Computed values

According to ωB97X-D3(BJ), gaseous GeH2(NCMe)⁺ (doublet, cation of: (acetonitrile)dihydridogermanium) has a Ge(center)–H(ligand) distance of 1.529 angstrom, a distance between Ge and N of 1.957 angstrom, a θ(H–Ge–H) of 119 ° and an angle H-Ge-N of 100 °.